AlIn2ScN4 [P4mm]
functional: PET-OMAD-S (machine-learned potential)
formation energy: -0.66 eV/atom

Ga2InBSb4 [P3m1]
functional: r2SCAN meta-GGA
ρ: 5.656 g/cc
average nearest-neighbor distance: 2.545 angstrom
unit-cell parameter a: 4.238 angstrom
unit-cell parameter c: 14.20 angstrom
mean first-shell distance at the Sb site: 2.597 angstrom

elpasolite YLiCs2Cl6, uniaxial strain ε = -1.6% along [001]
functional: DFT (PBE)
total (electronic + ionic) dielectric constant: 15.6

AlGa2In2P5 [R3m], at a pressure of 1 GPa
functional: DFT (PBE)
unit-cell parameter a: 4.003 angstrom
unit-cell parameter c: 49.20 angstrom
ρ: 4.020 g/cc
average nearest-neighbor distance: 2.408 angstrom
minimum first-shell distance around Ga: 2.366 angstrom
longest Ga bond length in the first coordination shell: 2.429 angstrom

InScYN3 [P3m1]
functional: DFT (PBE)
average volume per atom: 13.1 Å³ per atom

Bi5SbSe4Te5 [Cm], +2.4% (001) biaxial strain
functional: PBE+D3(BJ)
average volume per atom: 31.5 Å³ per atom

MoSeTe [R3m]
functional: PET-OMat-S+D3(BJ) (machine-learned potential)
min. optical phonon freq. at Γ (imag. as negative): 142.1 cm^-1

Ti2GeSi3 [C222], +1.5% uniaxial strain along [001]
functional: r2SCAN meta-GGA
unit-cell parameter a: 4.824 angstrom
unit cell dimension b: 8.329 angstrom
unit-cell parameter c: 8.719 angstrom
ρ: 4.790 g/cc
average nearest-neighbor distance: 2.558 angstrom
minimum first-shell distance around Ti: 2.570 angstrom

Al4GaInAs6 [C222]
functional: r2SCAN+D4
remark: doubtful: the result may have an error that comes from the set-up or the analysis
average electron effective mass: 0.19 m_e

NiFe2Co2 [I4mm]
functional: PET-OMat-S (machine-learned potential)
min. optical phonon freq. at Γ (imag. as negative): 108.1 cm^-1

CrMnTl2F7 [Imma]
functional: PBE+U
formation energy: -2.70 eV/atom

Ga3In4PAs6 [R3m], uniaxial strain ε = -0.5% along [0001]
functional: DFT (PBE)
average volume per atom: 26.6 Å³ per atom

CuAgRbBr4 [P42/mmc], (100) in-plane biaxial strain of +2%, no out-of-plane cell relaxation
functional: r2SCAN+D3(BJ)
density of states within about 0.4 eV of the Fermi energy: 0.186 states/eV per atom

Ti2CN [P4/mmm], at a pressure of 2 GPa
functional: LAK
theoretical Eg: 0.00 eV

Al4PAs2Sb [Pmm2], (001) in-plane biaxial strain of +3%, no out-of-plane cell relaxation
functional: r2SCAN meta-GGA
remark: doubtful
harmonic average of the effective mass of holes over crystal directions: 0.384 m_e

AlTi [P-6m2]
functional: DFT (PBEsol)
density of states within about 0.2 eV of the Fermi energy: 1.252 states/eV per atom
⟨vF⟩: 2.954 10⁵ m/s

MoZrN2 [P-6]
functional: SevenNet-l3i5 (machine-learned potential)
GH: 56.96 GPa
Young's modulus (Voigt–Reuss–Hill average): 159.3 GPa
stiffness matrix element C11: 317.5 GPa
stiffness matrix element C12: 251.8 GPa
stiffness matrix element C13: 194.3 GPa
stiffness matrix element C33: 434.9 GPa

NiCo2RuSi8 [C2/m], +1% (010) biaxial strain
functional: DFT (PBE)
unit-cell parameter a: 12.99 angstrom
unit cell dimension b: 3.780 angstrom
unit-cell parameter c: 6.750 angstrom
ρ: 5.108 g/cc
average nearest-neighbor distance: 2.332 angstrom
minimum first-shell distance around Ru: 2.431 angstrom

NiAs-type TiAs [P63/mmc], +0.8% (0001) biaxial strain
functional: r2SCAN meta-GGA
remark: without LO-TO splitting
top zone-centre optical mode: 266 cm^-1

spinel Cr2ZnS4 [Fd-3m], uniaxial [001] strain of -1.5%, laterally clamped
functional: PET-OMat-S (machine-learned potential)
strain energy per atom: 1.597 meV per atom
uniaxial stress (tension positive): -1.913 GPa

GeSi3O8 [C2/m]
functional: DFT (PBE)
remark: without LO-TO splitting
top zone-centre optical mode: 875 cm^-1

SnCaCl4 [P4/nmm], at a pressure of 3 GPa
functional: DFT-LDA
harmonic average of the effective mass of holes over crystal directions: 1.244 m_e

PbAlS2F [P4/mmm], +2.25% shear strain between [001] and [100]
functional: DFT (PBEsol)
remark: doubtful
min. optical phonon freq. at Γ (imag. as negative): -30.73 cm^-1

Ga2InPAs2 [P3m1], uniaxial strain ε = -3.6% along [1-100]
functional: DFT (PBE)
average transverse strain: 0.902 %